{"compound": "amorphous SiO2 dried to 1.4 free OH per nm², with strained Si atoms exposed", "system": "reaction BCl3 → BCl2* + Cl*, supercell area 1.45 nm², p_gas = 10 Pa", "method": "transition-state theory on ωB97M-V//r²SCAN+rVV10", "remark": "r2SCAN+rVV10 missed its lab check on sticking probabilities; one patch of a glass that a learned potential made; the slab has a lower form", "E_a(from adsorbed state, 250 °C) in the Arrhenius rate law [eV]": 0.35, "log10 of the rate constant from the adsorbed state in s⁻¹ at 250 °C": 9.6, "log10 of the reverse rate constant in s⁻¹ at 250 °C": -3.3, "log10(forward TOF / s⁻¹) at 250 °C, without the back reaction": 2.6}
{"compound": "clean (111) surface of copper", "system": "reaction RuO4 → RuO3* + O* at a full inhibitor layer of 3-hexyne (bound by hexyne → C6H9* + ½ H2; 2.7 per nm²), less one molecule per cell,, supercell area 1.48 nm², p_gas = 10 Pa", "method": "transition-state theory on r²SCAN+rVV10", "remark": "not checked against measurements; with estimated vibrations", "E_a(from adsorbed state, 250 °C) in the Arrhenius rate law [eV]": 0.06, "lg(A/s⁻¹) for the forward reaction of the adsorbed reactant, T = 250 °C": 13.2, "log10 of the rate constant from the adsorbed state in s⁻¹ at 250 °C": 12.6, "log10 of the reverse rate constant in s⁻¹ at 250 °C": 11.7, "log10(forward TOF / s⁻¹) at 250 °C, without the back reaction": 4.3}
{"compound": "TiN(100) (clean surface)", "system": "reaction [CH3O]* + Ru(dmbd)(CO)3 → [CH3O]Ru(dmbd)(CO)2* + CO (Ru(dmbd)(CO)3 = tricarbonyl(2,3-dimethylbutadiene)ruthenium) at a full inhibitor layer of trimethoxy(propyl)silane (bound by Si(nPr)(OMe)3 → SiC5H13O2* + CH3O*; 1.7 per nm²), supercell area 1.78 nm², p_gas = 10 Pa", "method": "transition-state theory on optB88-vdW//r²SCAN+rVV10", "remark": "not checked against measurements; its electronic state is in doubt; with estimated vibrations", "E_a(from adsorbed state, 250 °C) in the Arrhenius rate law [eV]": 2.37, "log10 of the rate constant from the adsorbed state in s⁻¹ at 250 °C": -11.0}
{"compound": "amorphous Al2O3 with 7.2 OH per nm², carrying the product of O-H* + RuO4 → O-RuO3(OH)*", "system": "reaction RuO3(OH)* + H2 → (RuO3(OH)·H2)* (with its H-H bond parted), supercell area 1.11 nm², p_gas = 10 Pa", "method": "transition-state theory on rev-vdW-DF2//r²SCAN+rVV10", "remark": "not checked against measurements; one patch of a glass that a learned potential made; the slab has a lower form", "E_a(from adsorbed state, 250 °C) in the Arrhenius rate law [eV]": 0.14, "log10 of the rate constant from the adsorbed state in s⁻¹ at 250 °C": 9.8, "log10 of the reverse rate constant in s⁻¹ at 250 °C": -14.6, "log10 of the reaction probability per surface collision at 250 °C": -3.1}
{"compound": "a-Si3N4 slab terminated by NH2 (4.3 nm⁻²) and NH (4.3 nm⁻²)", "system": "reaction N-H* + Hf(NMe2)4 → N-Hf(NMe2)3* + HNMe2 (Hf(NMe2)4 = tetrakis(dimethylamido)hafnium) at a full inhibitor layer of dichlorodimethylsilane (bound by SiMe2Cl2 + H* → SiC2H6Cl* + HCl; 2.6 per nm²), less one molecule per cell,, supercell area 1.16 nm², p_gas = 10 Pa", "method": "transition-state theory on optB88-vdW//r²SCAN+rVV10", "remark": "not checked against measurements; its edge-sharing tetrahedra may be unusually reactive; one patch of a glass that a learned potential made; the slab has a lower form; with estimated vibrations", "E_a(from adsorbed state, 250 °C) in the Arrhenius rate law [eV]": 0.99, "log10 of the rate constant from the adsorbed state in s⁻¹ at 250 °C": -0.4, "log10 of the reverse rate constant in s⁻¹ at 250 °C": 3.5, "log10 of the reaction probability per surface collision at 250 °C": -9.7}
{"compound": "native-oxide model for ruthenium consisting of a disordered RuO2 layer on Ru(0001) with 3.8 OH per square nanometre", "system": "reaction OH* + Hacac → acac* + H2O (Hacac = acetylacetone (enol)), supercell area 1.57 nm², p_gas = 10 Pa", "method": "transition-state theory on r²SCAN+rVV10", "remark": "this method missed its lab check on sticking probabilities; an unconfirmed saddle; one patch of a glass that a learned potential made; with estimated vibrations", "E_a(from adsorbed state, 250 °C) in the Arrhenius rate law [eV]": 0.77, "lg(A/s⁻¹) for the forward reaction of the adsorbed reactant, T = 250 °C": 13.0, "log10 of the rate constant from the adsorbed state in s⁻¹ at 250 °C": 5.6, "log10 of the reverse rate constant in s⁻¹ at 250 °C": 12.5, "log10 of the reaction probability per surface collision at 250 °C": -0.8}
{"compound": "clean (110) surface of tungsten", "system": "reaction Hf(MeCp)2Me(OMe) → C14H19HfO* + H* (by C-H scission; Hf(MeCp)2Me(OMe) = methoxo(methyl)bis(methylcyclopentadienyl)hafnium) at a full inhibitor layer of pyridine (bound by pyridine → C5H4N* + ½ H2; 4.7 per nm²), less one molecule per cell,, supercell area 1.48 nm², p_gas = 10 Pa", "method": "transition-state theory on rev-vdW-DF2//r²SCAN+rVV10", "remark": "not checked against measurements; the reference layer relaxed to a lower form; with estimated vibrations", "E_a(from adsorbed state, 250 °C) in the Arrhenius rate law [eV]": 1.34, "log10 of the rate constant from the adsorbed state in s⁻¹ at 250 °C": -2.2, "log10 of the reaction probability per surface collision at 250 °C": -13.7}
{"compound": "H-terminated Si(110) (one H per top-layer Si atom)", "system": "reaction Si-H* + SiMe3(NMe2) → Si-SiMe3* + HNMe2 (SiMe3(NMe2) = (dimethylamino)trimethylsilane), supercell area 1.25 nm², p_gas = 10 Pa", "method": "transition-state theory on r²SCAN+rVV10", "remark": "this method missed its lab check on sticking probabilities; a higher saddle may lie on the way; the saddle covers only part of the step", "E_a(from adsorbed state, 250 °C) in the Arrhenius rate law [eV]": 1.79, "lg(A/s⁻¹) for the forward reaction of the adsorbed reactant, T = 250 °C": 10.1, "log10 of the rate constant from the adsorbed state in s⁻¹ at 250 °C": -7.1, "log10 of the reverse rate constant in s⁻¹ at 250 °C": -1.7, "log10 of the reaction probability per surface collision at 250 °C": -20.9}
{"compound": "amorphous HfO2 surface with an OH density of 6.7 nm⁻²", "system": "reaction [C4H9N]H* + HfCp(NMe2)3 → [C4H9N]Hf(C5H5)(NMe2)2* + HNMe2 (HfCp(NMe2)3 = (cyclopentadienyl)tris(dimethylamido)hafnium) at a full inhibitor layer of butylamine (bound by BuNH2 + OH* → C4H10N* + H2O; 4.2 per nm²), supercell area 1.19 nm², p_gas = 10 Pa", "method": "transition-state theory on rev-vdW-DF2//r²SCAN+rVV10", "remark": "not checked against measurements; a higher saddle may lie on the way; one patch of a glass that a learned potential made; with estimated vibrations", "E_a(from adsorbed state, 250 °C) in the Arrhenius rate law [eV]": 3.12, "log10 of the rate constant from the adsorbed state in s⁻¹ at 250 °C": -22.0, "log10 of the reverse rate constant in s⁻¹ at 250 °C": 8.4, "log10 of the reaction probability per surface collision at 250 °C": -35.0}
{"compound": "clean (0001) surface of ruthenium", "system": "reaction Ru(chd)(CO)3 → C9H7O3Ru* + H* (by C-H scission; Ru(chd)(CO)3 = tricarbonyl(1,3-cyclohexadiene)ruthenium) at a full inhibitor layer of acetylacetone (enol) (bound by Hacac → C5H7O2* + ½ H2; 2.5 per nm²), less one molecule per cell,, supercell area 1.57 nm², p_gas = 10 Pa", "method": "transition-state theory on rev-vdW-DF2//r²SCAN+rVV10", "remark": "not checked against measurements; with estimated vibrations", "E_a(from adsorbed state, 250 °C) in the Arrhenius rate law [eV]": 1.18, "log10 of the rate constant from the adsorbed state in s⁻¹ at 250 °C": 1.7, "log10 of the reverse rate constant in s⁻¹ at 250 °C": 5.2, "log10 of the reaction probability per surface collision at 250 °C": 0.0}
{"compound": "a-MoO3 surface (4.1 OH nm⁻²) representing the native oxide of molybdenum", "system": "reaction O-H* + hexyne → O-(hexyne·H)* (hexyne = 3-hexyne), supercell area 1.46 nm², p_gas = 10 Pa", "method": "transition-state theory on rev-vdW-DF2//r²SCAN+rVV10", "remark": "this method missed its lab check on sticking probabilities; one patch of a glass that a learned potential made", "E_a(from adsorbed state, 250 °C) in the Arrhenius rate law [eV]": 0.70, "log10 of the rate constant from the adsorbed state in s⁻¹ at 250 °C": 5.2, "log10(forward TOF / s⁻¹) at 250 °C, without the back reaction": -3.5}
{"compound": "m-ZrO2(-111) hydroxylated with 4.5 bridging OH nm⁻²", "system": "reaction O-H* + Mo(MeCp)(CO)2(NO) → O-Mo(CO)2(NO)* + MeCpH (Mo(MeCp)(CO)2(NO) = dicarbonyl(methylcyclopentadienyl)(nitrosyl)molybdenum), supercell area 1.33 nm², p_gas = 10 Pa", "method": "transition-state theory on optB88-vdW//r²SCAN+rVV10", "remark": "r2SCAN+rVV10 missed its lab check on sticking probabilities; with estimated vibrations", "E_a(from adsorbed state, 250 °C) in the Arrhenius rate law [eV]": 0.84, "log10 of the rate constant from the adsorbed state in s⁻¹ at 250 °C": 5.0, "log10 of the reverse rate constant in s⁻¹ at 250 °C": 10.8, "log10 of the reaction probability per surface collision at 250 °C": -4.6}
{"compound": "clean (110) surface of molybdenum", "system": "reaction phenol → OPh* + H* (by O-H scission), supercell area 1.12 nm², p_gas = 10 Pa", "method": "transition-state theory on rev-vdW-DF2//r²SCAN+rVV10", "remark": "this method missed its lab check on sticking probabilities", "E_a(from adsorbed state, 250 °C) in the Arrhenius rate law [eV]": 0.19, "log10 of the rate constant from the adsorbed state in s⁻¹ at 250 °C": 11.0, "log10 of the reverse rate constant in s⁻¹ at 250 °C": -0.3, "log10 of the reaction probability per surface collision at 250 °C": 0.0}
{"compound": "a-WO3 surface (4.1 OH nm⁻²) representing the native oxide of tungsten", "system": "reaction O-H* + Ru(C6H6)(chd) → O-Ru(C6H6)(chd·H)* (Ru(C6H6)(chd) = (benzene)(1,3-cyclohexadiene)ruthenium), supercell area 1.46 nm², p_gas = 10 Pa", "method": "transition-state theory on r²SCAN+rVV10", "remark": "this method missed its lab check on sticking probabilities; a lower path may exist; one patch of a glass that a learned potential made; the saddle may be that of another motion", "E_a(from adsorbed state, 250 °C) in the Arrhenius rate law [eV]": 0.21, "lg(A/s⁻¹) for the forward reaction of the adsorbed reactant, T = 250 °C": 12.7, "log10 of the rate constant from the adsorbed state in s⁻¹ at 250 °C": 10.7, "log10 of the reverse rate constant in s⁻¹ at 250 °C": 9.7, "log10(forward TOF / s⁻¹) at 250 °C, without the back reaction": 4.1}
{"compound": "amorphous Ta2O5 surface with an OH density of 4.7 nm⁻²", "system": "reaction O-H* + HfCl4 → O-HfCl3* + HCl at a full inhibitor layer of ethanol (bound by EtOH + OH* → C2H5O* + H2O; 4.7 per nm²), less one molecule per cell,, supercell area 1.27 nm², p_gas = 10 Pa", "method": "transition-state theory on ωB97M-V//r²SCAN+rVV10", "remark": "not checked against measurements; one patch of a glass that a learned potential made; the slab has a lower form; with estimated vibrations", "E_a(from adsorbed state, 250 °C) in the Arrhenius rate law [eV]": 0.37, "log10 of the rate constant from the adsorbed state in s⁻¹ at 250 °C": 9.6, "log10 of the reverse rate constant in s⁻¹ at 250 °C": 7.9, "log10 of the reaction probability per surface collision at 250 °C": 0.0}
{"compound": "amorphous TiO2 with 4.1 OH per nm²", "system": "reaction O-[C3H9Si]* + MoCl5 → O-MoCl4* + [C3H9Si]Cl at a full inhibitor layer of (dimethylamino)trimethylsilane (bound by SiMe3(NMe2) + H* → SiC3H9* + C2H7N; 3.4 per nm²), 1.46 nm² cell, gas at 10 Pa", "method": "transition-state theory on HSE06-D3(BJ)//r²SCAN+rVV10", "remark": "not checked against measurements; a surface atom is drawn up, over an unknown barrier; an unconfirmed saddle; one patch of a glass that a learned potential made; other bonds change too; with estimated vibrations", "E_a(from adsorbed state, 400 °C) in the Arrhenius rate law [eV]": 0.85, "log10 of the rate constant from the adsorbed state in s⁻¹ at 400 °C": 5.1, "log10 of the reverse rate constant in s⁻¹ at 400 °C": 7.5, "log10 of the reaction probability per surface collision at 400 °C": -7.6}